DFT results

1. one Zr atom on a substrate-free GaS single layer with an isolated S vacancy in the uppermost S plane: r2SCAN+rVV10 (remark: this method missed its lab check; may not be converged) energy relative to the free atom (at the transition state for passing through) -3.28 eV, energy relative to bulk Zr (at the transition state for passing through) 2.68 eV, energy relative to an adatom on the pristine sheet (at the transition state for passing through) -0.27 eV